Within G0W0 with the Wannier-Mott model (from r²SCAN), Cd<sub>2</sub>CuCsSe<sub>3</sub> (Ama2, orthorhombic) is found to have a lowest zero-momentum exciton energy E<sub>X</sub> (G0W0/BSE) of 0.34 eV.